Computed values

Within ωB97X-D3(BJ), the gas-phase complex formed between MoF6 and HN(CH3)2 before protolysis releases HF and leaves Mo(N(CH3)2)F5 (in the singlet electronic state) is found to have a d(H–F) for the bond formed by the reaction of 2.21 Å and a H-F MBO (bond formed on reaction) of 0.00.
Ni4LuP2 in P4_2/mnm (cell and coordinates from the r²SCAN meta-GGA) was studied in r2SCAN meta-GGA, where its ballistic-limit conductance per cross-sectional area, current crossing the (001) plane equals 0.530 ×10¹⁵ S/m², its ballistic-limit conductance per cross-sectional area, current crossing the (100) plane equals 0.400 ×10¹⁵ S/m², its ballistic-limit conductance per cross-sectional area, current crossing the (110) plane equals 0.421 ×10¹⁵ S/m², its ballistic-limit conductance per cross-sectional area, current crossing the (101) plane equals 0.512 ×10¹⁵ S/m² and its ballistic-limit conductance per cross-sectional area, current crossing the (111) plane equals 0.496 ×10¹⁵ S/m².